Computed values

r2SCAN+rVV10 run on bare Ru(0001) slab, inhibitor layer of (dimethylamino)trimethylsilane (bound by SiMe3(NMe2) → SiC5H14N* + ½ H2), 0.6 molecules per nm² in a 1.57 nm² surface cell finished: work function = 4.13 eV
LAK on r2SCAN geometries run on amorphous-phase InGaZnO4, Zn atom (bonded to 4 O; 3.80 Å from the defect) at an O vacancy (charge +2; the missing O was bonded to 2 Ga and 1 Zn; nearest metals Ga at 2.3 Å, Zn at 2.4 Å, Ga at 2.4 Å, Ga at 3.1 Å and In at 3.5 Å) (remark: such values missed their lab check; a learned potential made the glass; the sign means little, as η is near 1) finished: nuclear quadrupole coupling constant C_Q of ⁶⁷Zn = 24.9 MHz
r2SCAN run on monoclinic HfO2 (P21/c), C on O's site next to Si on Hf's site, charge +3, at a 3-fold site of O, C1 symmetry, atom: the defect's Si, with 4 O and 1 C as neighbours finished: on-site force constant along the stiffest axis (all other atoms fixed) = 40.8 eV/Å², middle eigenvalue of the on-site force-constant matrix with all other atoms held fixed = 29.5 eV/Å², on-site force constant along the softest direction (all other atoms fixed) = 20.8 eV/Å²
HSE06 on r2SCAN+rVV10 geometries run on 2H-MoS2 (P63/mmc) with As on 2.08% of the S sites (7.7×10²⁰ cm⁻³), bulk layered crystal, periodic array of neutral dopants, at the undoped r2SCAN+rVV10 lattice, no spin-orbit coupling (remark: not checked against measurements) finished: penetration of the Fermi level into the valence band of the impurity-free host with as many holes in a uniform negative background = 0.426 eV
HSE06 run on Si, B–Co defect pair (B_{Si}–Co_{i}), charge 0, spin 1, about C3v symmetry, nucleus: Co with 1 B at 2.17 Å and 9 Si at 2.44 to 2.79 Å, part of the defect and with the most spin (remark: transition-metal guests' couplings missed their lab check; the orbital term is left out, and may be large) finished: smallest-magnitude principal value of the ⁵⁹Co hyperfine tensor = -117 MHz, intermediate-magnitude principal value of the ⁵⁹Co hyperfine tensor = -134 MHz, largest-magnitude principal value of the ⁵⁹Co hyperfine tensor = -134 MHz, core-polarisation part of A_iso(⁵⁹Co) = -227 MHz
r2SCAN on r2SCAN+rVV10 geometries run on gaseous tin dichloride (SnCl2), Cl atom (bonded to Sn; one of 2 alike), free molecule finished: net Bader charge of the chlorine atom in the ground state = -0.59 e, Cl Bader charge (core-hole state, incl. hole charge) = 0.10 e
RPBE//rev-vdW-DF2 run on elementary step Al(CH3)2Cl* + * → Al(CH3)Cl* + CH3* on Al-terminated RuAl(100) (remark: this method puts whole depositions too far uphill) finished: ΔE_r (each adsorbed species calculated separately) = 0.23 eV
HSE06-D3(BJ)//r2SCAN+rVV10 with a ωB97M-V cluster correction run on amorphous SiO2 with 4.1 OH per nm², etch step (*O)2SiF2 + H2O(g) + H2O(g) → (*O)SiF2(OH) + *OH + H2O(g) (H2O breaking the Si-O back bond, with a second H2O as the proton's relay; once the site has reacted with 1 HF), at the Si that starts bonded to F at 1.57, F at 1.58, O at 1.60 and O at 1.61 Å, whose 1.61 Å bond breaks, 1.45 nm² cell (remark: r2SCAN+rVV10 missed its lab check on barriers; one patch of a glass that a learned potential made; one site of one small amorphous model; the surface is metastable, as it has a lower form) finished: energy barrier from the adsorbed reactants to the transition state = 1.03 eV, TS energy relative to isolated reactants = -0.34 eV, largest forward energy span between any two states of the reaction profile, including desorption = 1.03 eV
r2SCAN on PBEsol geometries run on cubic Mo (Im-3m, #229), randomly distributed substitutional Si on Mo sites, 12.0 defects per 100 lattice sites finished: DOS at E_F = 0.53 states/(eV atom)
optB88-vdW//rev-vdW-DF2 run on surface decomposition of SiHI* to SiH* + I* on the Si termination of TiSi2(111) in the C54 phase (remark: the same calculation in rev-vdW-DF2 missed its lab check) finished: energy barrier for the surface reaction from the adsorbed initial state = 0.41 eV
r2SCAN run on DB_Si (Ge2Si back-bond configuration) near the Si0.75Ge0.25(001)/SiO2/HfO2 interface (Si0.75Ge0.25 at the in-plane lattice constant of Si), 0.6 Å into the Si0.75Ge0.25 from interface 4, the lower (001) face of Si0.75Ge0.25 against SiO2, total charge 0, reaction: Si• + NH3 → Si-NH2 + H (remark: one path at one site in one model; the bonds that change differ from those named; the released atom ends up bonded, not free; not checked against measurements) finished: forward barrier height = 1.25 eV, reverse energy barrier = 0.44 eV, ΔE = E_final − E_initial = 0.80 eV
HSE06 ΔSCF run on Si2N2O on Si(001), O atom (bonded to 2 Si at 1.60 to 1.62 Å with an angle of 116°; 2.6 Å from the defect's centre; 4.1 Å into the amorphous Si2N2O from the interface) at a Si dangling bond (backed by two N and one O) with added OH (charge 0; 3.9 Å into the amorphous Si2N2O from the interface) in a stack (remark: atoms' shifts narrowly missed their lab check; one small model of the interface) finished: O 1s binding energy shift with respect to the same atom without the defect = 0.39 eV